DFT results

According to GGA-PBE, Cs2NaI3 (P-3m1) (remark: doubtful) has a lowest optical phonon at the zone centre (negative if imaginary) of 30.99 cm⁻¹.
According to GGA-PBEsol, rhombohedral Al₅Ta (R3̄c) (+1.5% uniaxial strain along [0001]) has a lattice constant a of 4.991 Å, a lattice constant c of 26.84 Å, a density of 5.435 g/cm³, a mean distance to the nearest neighbour of 2.754 Å, a shortest distance from Ta to its first shell of neighbours of 2.774 Å and a longest distance from Ta to its first shell of neighbours of 2.883 Å.
According to r2SCAN+D4, InGa3Te2Se2 (P3m1) has a hole mass (harmonic mean over directions) of 0.209 m_e.
According to MACE-MPA-0 (machine-learned potential), PdAuSn8 (C222) has a bulk modulus of 52 GPa.
According to GGA-PBE, orthorhombic Ni₈PtFe₂Mn (Pmmm) has a density of states within about 0.4 eV of the Fermi level of 0.824 states/eV per atom, a spin polarisation near the Fermi level of -30.75 % and a largest spin moment on one atom of 3.161 μB.
According to rSCAN, trigonal PdNa₂C₂ (P3̄m1) (at 2.5 GPa) (remark: doubtful) has a hole mass (harmonic mean over directions) of 1.638 m_e.
According to GGA-PBEsol, K2S2O4ClF (Pm) (-3% uniaxial strain along [100], other dimensions held) has a theoretical band gap of 1.65 eV.
At the DFT-LDA level, AgLiTaNbO6 (R3) (remark: doubtful: it includes the strain energy of another functional's geometry) shows an energy of formation of -2.55 eV/atom.
At the GGA-PBEsol level, tetragonal TiZrSr₂O₆ (P4/mmm) shows a density of 5.272 g/cm³, a mean distance to the nearest neighbour of 2.140 Å, a lattice constant a of 5.658 Å, a lattice constant c of 4.037 Å and a mean distance from the Sr site to its 12 nearest neighbours of 2.838 Å.
According to PET-OMat-S (machine-learned potential), Pd4AuCuSn2 (Amm2) has a bulk modulus of 133 GPa.
At the DFT-LDA level, rhombohedral CrCuNI (R3m) (at 2 GPa) (remark: not the ground state) shows a volume of 16.2 Å³/atom.
At the PET-OMat-S (machine-learned potential) level, CsFeTe2 (C2/c) (remark: without LO-TO splitting) shows a top optical phonon of 239 cm-1.
At the GGA-PBEsol level, monoclinic RuWS₄ (P2₁/c) (at 5 GPa) shows a density of states within about 0.4 eV of the Fermi level of 0.610 states/eV per atom.
At the WC level, a sheet of rubidium fluoride (RbF) shows an ionization energy of 5.61 eV.
Measurements on KCl (Fm-3m) at ambient pressure find a = 6.28 Å (298 K, x-ray diffraction). Measurements on KCl (sylvine, Fm-3m) at ambient pressure find a density of 1.98 g/cm³. At the r²SCAN level, rock-salt KCl (Fm-3m) (at 1 GPa) shows a lattice constant a of 6.193 Å, a density of 2.084 g/cm³, a mean distance to the nearest neighbour of 3.097 Å, a shortest distance from Cl to its first shell of neighbours of 3.097 Å, a longest distance from Cl to its first shell of neighbours of 3.097 Å and a change in volume of -4.488 %.
At the MACE-MPA-0 (machine-learned potential) level, rhombohedral Al₂CoFeAs₂ (R3̄m) shows an energy of formation of -0.27 eV/atom.